| Compound | System | Functional | Remark | Result |
|---|---|---|---|---|
| (101)-oriented alpha-cristobalite SiO2 with a silanol number of 4.9 OH/nm2 (all single silanols) | reaction Zn-O-H* + SiH(NMe2)3 → Zn-O-SiH(NMe2)2* + HNMe2 (next cycle's ligand exchange; following O-H* + ZnMe2 → O-ZnMe* + CH4 and then O-ZnMe* + H2O → O-Zn(OH)* + CH4; the grafted Zn is bonded to one O and one OH of the surface), 1.63 nm² supercell | RPBE//r2SCAN+rVV10 | not checked against measurements; includes a rearrangement of the surface; other bonds change too; the reference surface relaxed to a lower form | adsorption energy E_ads of the reactant (negative = exothermic) 0.17 eV |
| Ge(110), with one H on each top Ge atom | etch step (*Ge)(*GeH)2Ge• + CH3Cl(g) → (*Ge)(*GeH)2GeCl + CH3(g) (the dangling bond taking Cl from CH3Cl), 1.36 nm² cell | r2SCAN+rVV10 | not checked against measurements | adsorption energy E_ads before reaction (negative = exothermic) -0.22 eV; energy of the separated products relative to the separated reactants -0.17 eV; reaction energy ΔEr (free reactants to adsorbed products, desorption excluded) -0.30 eV; E_des of the gaseous product 0.13 eV |
| β-Si3N4(0001) functionalized with 6.0 NH2 and 6.0 NH per square nanometer | reaction N-H* + InCp → N-In* + CpH (first ligand exchange), 1.50 nm² supercell | r2SCAN+rVV10 | not checked against measurements | adsorption energy E_ads of the reactant (negative = exothermic) -0.43 eV; energy of the separated products relative to the separated reactants 0.93 eV; energy of the separated products relative to the separated reactants for the best site identified 0.79 eV; energy of reaction with all products still adsorbed, relative to the isolated reactants 0.46 eV; ΔE_des (gaseous product) 0.47 eV |